{"formula": "In₂ZnO₄", "sg": "Pnma, no. 62", "xc": "r2SCAN", "K/G": 2.77, "longitudinal sound velocity vL [km/s]": 5.12, "shear wave velocity [km/s]": 2.53, "average acoustic velocity [km/s]": 2.84, "characteristic Debye temperature Θ [K]": 361, "amorphous limit of the lattice thermal conductivity [W m⁻¹ K⁻¹]": 1.0}
{"formula": "Fe₃Mo₂Si", "sg": "P6₃/mmc, no. 194", "xc": "r2SCAN", "mean atomic volume [Å3/atom]": 12.7}
{"formula": "CdCaK₂As₂", "sg": "P4̄m2, no. 115", "xc": "r2SCAN+rVV10", "magnitude of the Ca quadrupole coupling constant [MHz]": 0.513, "highest Ca NQR frequency [MHz]": 0.110, "EFG Vzz (Cd) [×10²¹ V/m²]": 3.94, "EFG asymmetry (Cd)": 0.00, "EFG Vzz (As) [×10²¹ V/m²]": -17.4, "EFG asymmetry (As)": 0.74}
{"formula": "SnFeMn₂", "sg": "Imm2, no. 44", "case": "Sn-119 Moessbauer spectrometry", "xc": "r2SCAN", "Sn isomer shift δ (vs. CaSnO₃ or SnO₂) [mm/s]": 1.43, "QS(Sn) [mm/s]": -0.21, "EFG Vzz (Sn) [×10²¹ V/m²]": 2.53, "EFG asymmetry (Sn)": 0.11}
{"formula": "PbLuCuSe3", "sg": "Cmcm", "xc": "r2SCAN", "rate of change of the band gap with pressure [meV/GPa]": 15.0, "calculated change in band gap per unit volumetric strain [eV]": -0.84, "calculated dE_g^dir/d ln V [eV]": -1.14, "K [GPa]": 56.0}
{"formula": "BaRuTaO6", "sg": "P312", "xc": "r2SCAN", "magnetic moment per atom [μ_B/atom]": 0.00}
{"formula": "C₁₀H₉ClO₂", "sg": "P1̄, no. 2", "xc": "r2SCAN+rVV10 shifted to the HSE06 gap", "calculated absorption threshold measured from the band-gap energy [eV]": 0.06, "photon energy at which the direct absorption coefficient reaches 10 μm⁻¹ [eV]": 3.56, "optical absorption coefficient for vertical transitions at a wavelength of 589 nm [per μm]": 0.00, "ideal solar cell efficiency for a 0.5 μm thick absorber with direct absorption only [%]": 1.0}
{"formula": "BaZnSn3", "sg": "I4mm", "xc": "r2SCAN", "ε1 at 633 nm": 4.4, "ε″(633 nm)": 23}
{"formula": "La2TaS6", "sg": "P21/c", "xc": "r2SCAN", "intraband plasma frequency [eV]": 1.62, "rms electron group velocity at EF [×10⁵ m/s]": 2.32, "figure of merit ρ0λ [×10⁻¹⁶ Ω m²]": 45.7, "smallest intraband plasma frequency [eV]": 1.08, "Drude plasma energy (maximum over directions) [eV]": 2.33, "ρλ product along the best axis [×10⁻¹⁶ Ω m²]": 22.8}
{"formula": "In₃RhSc₈", "sg": "P6₃mc, no. 186", "xc": "r2SCAN", "DOS(EF) [per eV per atom]": 0.24}
{"formula": "C₉H₁₃Cl₂NO₂", "sg": "P2₁, no. 4", "xc": "r2SCAN + SOC", "valence-band spin splitting Δv [meV]": 1, "energy separation of the spin-split conduction bands [meV]": 1}
{"formula": "U2N2Se", "sg": "P-3m1", "xc": "r2SCAN", "EFG Vzz (N) [×10²¹ V/m²]": -0.43, "EFG asymmetry (N)": 0.00, "magnitude of the N quadrupole coupling constant [MHz]": 0.211, "highest N NQR frequency [MHz]": 0.158, "EFG Vzz (Se) [×10²¹ V/m²]": 3.29, "EFG asymmetry (Se)": 0.00}